DFT results

r²SCAN+D3(BJ) run on NbMoS2Se2 [P-6m2], neutral S on the Mo site (S_Mo), 24-atom cell finished: average nearest-neighbor outward relaxation at the defect site = 0.063 Å, greatest distance moved by any host atom = 0.105 Å
rev-vdW-DF2 run on Sc2PdAg [Fm-3m], (110) surface, 9.4 Å film finished: density of states within about 0.2 eV of the Fermi energy = 0.941 states/eV per atom
HSE06 hybrid DFT run on Zr2Nb, film with its surfaces parallel to the (100) planes, about 8 Å thick, with Mo for the outermost Nb finished: vacuum work function = 3.33 eV
HSE06 hybrid DFT run on Mg2Zn3S4Se [Cm], neutral S vacancy (V_S) (site 4 of 4), 30-atom cell, from the pure elements finished: ΔE_f = 4.23 eV
HSE06 hybrid DFT run on La3BiSe2(10-10) surface [P-3m1], 15.2 Å film finished: density of states within about 0.2 eV of the Fermi energy = 0.407 states/eV per atom
HSEsol run on cesium chromium triiodide [Pbcn], Se incorporated on the I sublattice (Se_I) (site 1 of 2), 1 in 24 (remark: doubtful) finished: calculated max. energy gap near E_F = 0.859 eV, calculated HOMO-LUMO energy gap ΔE_HL = 0.859 eV
r2SCAN meta-GGA run on gamma-germanium nitride finished: calculated max. energy gap near E_F = 2.658 eV, calculated HOMO-LUMO energy gap ΔE_HL = 2.658 eV
HSE12s run on Y8IrZn2 [C2/m], (110) surface, 9.6 Å film finished: calculated band gap E_g = 0.00 eV
r2SCAN meta-GGA run on In5P2As3 [Cm], neutral P on the In site (P_In) (site 2 of 5), 30-atom cell finished: average nearest-neighbor outward relaxation at the defect site = -0.117 Å, greatest distance moved by any host atom = 0.122 Å
EAM (force field) run on Pd5Au2Cu [I4/mmm] finished: bulk modulus B_0 = 176 GPa
r²SCAN+rVV10 run on Sc2ZrCoCu2Al3 [Amm2], neutral Sc vacancy, 36-atom cell, from the pure elements (remark: doubtful: it includes the strain energy of another functional's geometry) finished: ΔE_f = 3.76 eV
HSE06 hybrid DFT run on TaMo [P4/nmm], (100) surface, 8.0 Å film finished: density of states within about 0.2 eV of the Fermi energy = 0.624 states/eV per atom
r²SCAN+SOC run on MgPd7As2Te2 [I4/mmm], Si incorporated on the As sublattice (Si_As), 1 in 4 (remark: doubtful: it includes the strain energy of another functional's geometry) finished: ΔE_sub = 0.10 eV
optB86b-vdW run on BeCdO2(110) surface [I-42d], 6.5 Å film finished: ionization energy = 5.98 eV
rVV10 run on Pb4S2SeTe [Pm], neutral S vacancy (V_S) (site 1 of 2), 32-atom cell, from the pure elements finished: ΔE_f = 2.55 eV
r2SCAN meta-GGA run on W3MoN4 [Pmn2_1] finished: volume per atom = 10.2 Å3/atom
HSE06 hybrid DFT run on MgAg2GeTe4(100) surface [I-42m], 12.7 Å film finished: calculated band gap E_g = 0.96 eV
DFT-LDA run on Sc6AgTe2 [P-62m] finished: density of states within about 0.4 eV of the Fermi energy = 1.163 states/eV per atom
MS1 run on Ga5AlPSb5 [P1] finished: calculated HOMO-LUMO energy gap ΔE_HL = 0.000 eV
r²SCAN+D3(BJ)-ATM run on wolframite-type magnesium molybdate(010) surface, 5.7 Å film finished: E_vac − E_CBM = 3.81 eV
r²SCAN+SOC run on TaIr4Al5 [P4/mmm] finished: density of states within about 0.4 eV of the Fermi energy = 0.245 states/eV per atom
LAK run on Ru8GeSi7 [P4/mmm], neutral Ru vacancy (V_Ru) (next to 8 Si), 32-atom cell finished: density of states within about 0.4 eV of the Fermi energy = 0.230 states/eV per atom
DFT (PBEsol) run on Pb4GeSe5(100) surface [I4], 9.5 Å film finished: ionization energy = 4.63 eV
HSE06 hybrid DFT run on Hf5Si3 [P6_3/mcm], Rh incorporated on the Hf sublattice (Rh_Hf) (15-fold site), 1 in 20 finished: density of states within about 0.4 eV of the Fermi energy = 0.392 states/eV per atom